Simulation summary

r2SCAN+rVV10 gives the reaction O-SiH2I* + H → O-SiH2* + HI (ligand's removal by a hydrogen atom; following O-H* + SiH2I2 → O-SiH2I* + HI; the grafted Si is bonded to one O of the surface) on low-cristobalite SiO$_{2}$(101) carrying 4.9 single (Q³) SiOH groups per 100 Å² (in-plane supercell area of 1.63 nm²) a computed thin-slab band gap including surface states before the reaction of 5.65 eV and a computed post-reaction bandgap of the thin slab with surface states included and any volatile product desorbed of 2.53 eV.
HSE06-D3(BJ)//r2SCAN+rVV10 predicts that the etch step (*Si)CF3 + HF(g) → *SiF + CHF3(g) (HF breaking the last C-Si back bond; once the site has reacted with 2 F2; C in place of the reacting Si atom) on Si(100)-2×1 with the dangling bond of every dimer atom saturated by one F (simulation cell of 1.18 nm²) (remark: its k-points omit Γ, so the gap may be too wide; may include the relief of strain in an etched pit) has a computed E$_{g}$ (thin slab with surface states, after the step, any gaseous product desorbed) of 2.03 eV, a top of the slab's occupied states relative to vacuum at the end of the step, with any evolved gas removed of -7.21 eV and a slab LUMO energy vs. vacuum after reaction, with any gas-phase product removed of -5.18 eV.